DFT results

- ruthenium monosilicide (space group Pm-3m, No. 221), Sn diffusing by the vacancy mechanism, on the Si sublattice, in a pair with one Si vacancy: optB86b-vdW on r2SCAN geometries (remark: the same calculation in r2SCAN missed its lab check) activation energy of diffusion at a fixed vacancy concentration 2.04 eV
- gas-phase conversion of NiCl2 to NiClI via protonolysis by HI with release of HCl: transition-state theory with Eckart tunneling on PBE0-D3(BJ)//ωB97X-D3(BJ) (remark: the same calculation in ωB97M-V missed its lab check on rates; overstated, as the saddle lies below the reactants) log10 of the rate constant in cm³ molecule⁻¹ s⁻¹ (100 °C, high-pressure limit) -9.6, log10 of the rate constant in cm³ molecule⁻¹ s⁻¹ (200 °C, high-pressure limit) -9.5, log10 of the rate constant in cm³ molecule⁻¹ s⁻¹ (300 °C, high-pressure limit) -9.5, log10 of the rate constant in cm³ molecule⁻¹ s⁻¹ (400 °C, high-pressure limit) -9.5
- the reaction CCCHO* → CHCC* + O* on Rh(100): non-spin-polarized r2SCAN+rVV10//rev-vdW-DF2 in VASP (remark: the same calculation in rev-vdW-DF2 missed its lab check; these minima needn't be the lowest) forward barrier from the local minimum just before the transition state 1.377 eV, reverse barrier from the local minimum just after the transition state 0.879 eV
- wurtzite aluminum nitride (space group P6_3mc, No. 186), S–Ga complex (S_N–Ga_Al), charge state +1: r2SCAN meta-GGA Bader charge of N (mean over 3 atoms 2.4 Å from the defect's centre) -2.18 e, Bader charge of Al (mean over 3 atoms 2.8 Å from the defect's centre) 2.39 e, Bader charge of Al (one atom 3.0 Å from the defect's centre) 2.42 e, Bader charge of N (one atom 3.0 Å from the defect's centre) -2.40 e, Bader charge of Al (one atom 3.2 Å from the defect's centre) 2.42 e, Bader charge of Al (mean over 2 atoms 3.6 Å from the defect's centre) 2.41 e
- bilayer of a-HfO2 on top of a-InGa3Zn2O8, Si on Ga's site with added H (charge +2; 1.8 Å into the amorphous InGa3Zn2O8 from the interface; nearest its centre are O at 0.9 Å, H at 1.7 Å and Si at 1.7 Å) in a stack: PBEsol on HSE06 geometries (remark: atoms' shifts narrowly missed their lab check; one small model of the interface; includes a wider rearrangement of the stack) initial-state In 3d binding-energy shift caused by the defect (one atom 2.9 Å from the defect's centre) 0.46 eV, initial-state O 1s binding-energy shift caused by the defect (one atom 3.0 Å from the defect's centre, the lower in value of 2 sorts there) -0.12 eV, initial-state O 1s binding-energy shift caused by the defect (one atom 3.0 Å from the defect's centre, the higher in value of 2 sorts there) 0.42 eV, initial-state O 1s binding-energy shift caused by the defect (one atom 3.4 Å from the defect's centre) 0.43 eV, initial-state Zn 2p binding-energy shift caused by the defect (one atom 3.7 Å from the defect's centre, the lower in value of 2 sorts there) 0.50 eV, initial-state Zn 2p binding-energy shift caused by the defect (one atom 3.7 Å from the defect's centre, the higher in value of 2 sorts there) 0.57 eV
- amorphous phase of Ga2O3, reaction Ga-O + H2 → Ga-H + H-O of one molecule with one Ga-O bond, at one 1.78 Å bond selected for low transition-state and product energies, attacked Ga coordinated by 4 O, leaving O by 2 Ga, Ga–O–Ga angle 140°: r2SCAN+rVV10 (remark: a learned potential made the glass; reducing the cations instead may be far more favourable; the attacked bond doesn't fully break) zero-point correction to the transition-state energy (relative to the free gas and the empty glass) 0.10 eV
- amorphous SiO2 surface with Si-CH3 species at an areal density of 4.1 nm⁻², surface Si atom (bonded to 4 O, and to F of the adsorbate; 3.3 Å below the adsorbate-free surface's top heavy atom) beside adsorbed atomic F, surface concentration Γ = 0.69 nm⁻²: PBEsol ΔSCF on r2SCAN+rVV10 geometries (remark: its lab check passed, but had no case like this; one small patch, and a learned potential made the glass; at best metastable, as a reacted form is lower) core-level Si 2p3/2 binding energy (from the vacuum level of the adsorbate-free surface, calibrated to one measured line) 107.86 eV, core-level Si 2p3/2 binding-energy shift (relative to the substrate's own line) 0.03 eV
- hydroxylated α-Al2O3(0001) (15.3 bridging OH/nm²), O atom (in C2CoO2; bonded to C; one of 2 alike) of the adsorbed product of the step O-H* + CoCp(CO)2 → O-Co(CO)2* + CpH, surface concentration Γ = 0.73 nm⁻²: PBEsol ΔSCF on r2SCAN+rVV10 geometries (remark: not checked against measurements; the product may have lower forms; less sure, as electrons probably drifted into a level that the hole pulls down) core-level O 1s binding-energy shift (relative to O bonded to C in gaseous CoCp(CO)2) -1.39 eV